Compound; Case; Theory; Remark; Lower-bound value of the transition structure's imaginary frequency [cm-1]
F/NH-terminated a-Si3N4 (4.3 F/nm², 4.3 NH/nm²); etch step (*N)3SiF + HF(g) + HF(g) → (*N)2SiF2 + *NH + HF(g) (HF breaking the Si-N back bond, with a second HF as the proton's relay), reacting Si: initial d(Si-F) = 1.58 Å, d(Si-N) = 1.73, 1.77, 1.80 Å, 1.80 Å bond broken, 1.16 nm² supercell; r2SCAN+rVV10; "one patch of a glass that a learned potential made; one site of one small amorphous model; the surface is metastable, as it has a lower form; so low a frequency is only rough"; 189